- GeAs2Te4 (space group No. 166): GW (G₀W₀@r²SCAN) (remark: doubtful) calculated smallest valence-to-conduction band gap at the same k-point 0.342 eV
- Na2ZnBr4 (sodium zinc bromide) (space group No. 65): BEEF-vdW calculated smallest valence-to-conduction band gap at the same k-point 3.065 eV